Tl2SBr3Cl3 in Fmm2 by r2SCAN meta-GGA => E_form -0.63 eV per atom